DFT results

At the r²SCAN level, AcCdSbO (P4/nmm) shows an unsigned quadrupole coupling constant (QCC) of Sb of 103 MHz, a Sb NQR frequency ν_NQR (highest line) of 31.0 MHz, an electric field gradient (EFG) Vzz at oxygen nuclei of -0.21 ×10²¹ V/m², an oxygen electric field gradient (EFG) asymmetry parameter of 0.00, an unsigned quadrupole coupling constant (QCC) of O of 0.129 MHz and an O NQR frequency ν_NQR (highest line) of 0.039 MHz.

At the r²SCAN+rVV10 level, C14H14BrNO5 (P21) shows an average volume per atom of 9.7 Å³/atom.

According to r²SCAN, Pd8Sb2Se (C2/m) has a ratio of absorption cross-section to particle volume for a small sphere suspended in water at wavelengths of 400 to 700 nm of 20 μm²/μm³ and a ratio of absorption cross-section to particle volume for a small sphere suspended in water at wavelengths of 700 to 1350 nm of 5.8 μm²/μm³.

According to r²SCAN shifted to the HSE06 gap, Sc2VO4(AsO4) (I-4m2) has a n⊥c (λ = 589 nm) of 2.01 and a nc(589 nm) of 2.18.